crystal	symmetry	case	functional	remark	result
Ba₄TeSeH₄	Cmmm	-	LDA	doubtful: it includes the strain energy of another functional's geometry	mixing energy relative to Ba₂TeH₂ and Ba₂SeH₂ in the I4/mmm structure 11.55 meV atom⁻¹
Ga₂Pt₂Ca	I4/mmm	-	PBEsol	-	N(E) within ~0.2 eV of EF 0.430 states/eV per atom; isotropic shear modulus μ (Hill approximation) 20.85 GPa; modulus of elasticity (Hill average) 58.82 GPa; c11 116.0 GPa; c12 95.68 GPa; c13 108.8 GPa
L12 titanium trialuminide	-	In_Al, 1 in 24	r2SCAN	-	substitutional energy 0.8 eV
ZnMnZr₂	P4/mmm	V_Mn[0], 32-atom cell	r2SCAN+rVV10	-	N(E) within ~0.4 eV of EF 0.753 states/eV per atom
WMo	Amm2	neutral Mo-on-W antisite (site 3 of 3), 36-atom cell	HSE12	-	N(E) within ~0.4 eV of EF 0.365 states/eV per atom
Zr₂Hf₄CN₅	C2/m	O_N (site 2 of 3), 1 in 15	MACE-MPA-0 (machine-learned potential)	-	substitutional energy -1.5 eV
Sc₄AsTe₃	I4/mmm	(1 0 0) surface, 5.7 Å film	LDA	-	vacuum work function 3.9 eV
molybdenum mononitride (MoN)	P6₃/mmc	Ta_Mo (site 2 of 2), 1 in 16	HSE06	-	N(E) within ~0.4 eV of EF 0.285 states/eV per atom
FeTi₅N₆	C2/m	(0 1 0) surface, 8.9 Å film	HSE12s	not the ground state	computed band gap 0.0 eV
AlTi₄SiC₂	P6̄m2	(112̄0) surface, 7.6 Å film	N12	-	N(E) within ~0.2 eV of EF 0.608 states/eV per atom
HfNi	P31m	-	SCAN	-	computed band gap 0.0 eV
TiSrN₂	P4/nmm	(1 0 0) surface, 9.6 Å film	HSE12+SOC	-	ionisation energy 4.1 eV
FeMnSi	P6̄2m	-	PET-OMat-S (machine-learned potential)	-	c44 104.8 GPa; Poisson's ratio (Voigt–Reuss–Hill average) 0.261; isotropic aggregate VP 5.880 km s⁻¹; polycrystalline shear wave velocity 3.342 km s⁻¹; Debye temperature ΘD from the average sound velocity 482.5 K
ScCaSe₂	R3̄m	(112̄0) surface, 7.9 Å film	r2SCAN	-	N(E) within ~0.2 eV of EF 0.588 states/eV per atom
GaPdLa₂	P4/mmm	(1 1 0) surface, 12.9 Å film	r2SCAN	-	computed band gap 0.0 eV
TlGaSe2	I4/mcm	(100) surface, 11.9 Å film	HSE06	-	electron affinity χ 4.9 eV
Fe₂YBSi	I4mm	-	HSE06	-	N(E) within ~0.4 eV of EF 0.412 states/eV per atom; spin polarization near the Fermi level -16.75 %; highest spin moment of any atom 2.990 μB
AlB2-type yttrium disilicide	-	Ca_Y, 1 in 8	PBEsol	-	N(E) within ~0.4 eV of EF 0.512 states/eV per atom
C3N	Cmmm	neutral C vacancy (site 1 of 2), 32-atom cell, C-rich	rVV10	-	defect formation energy 7.8 eV
BaTeS₃	Pnma	Sr_Ba, 1 in 8	r2SCAN	-	substitutional energy 0.5 eV
Ge3As2P	C2/m	-	r2SCAN+rVV10	doubtful	electron effective mass m* 0.40 m_e
Nb₄Ta₃C₂N₅	P3m1	S_N (site 1 of 5), 6.67% S	r2SCAN	-	lattice parameter along the a axis 2.993 Å; c 20.25 Å; mean distance between the dopant and its 6 nearest neighbours 2.367 Å; lattice volume change on a per-atom basis 2.027 %
MnZrP	Pnma	(0 1 0) surface, 7.2 Å film	PBEsol	-	vacuum work function 4.0 eV
lead palladium oxide (PbPdO₂)	Imma	Cr_Pd, 1 in 8	r2SCAN	-	N(E) within ~0.4 eV of EF 0.084 states/eV per atom; spin polarization near the Fermi level 15.03 %; total magnetic moment per cell 3.972 μB; highest spin moment of any atom 3.018 μB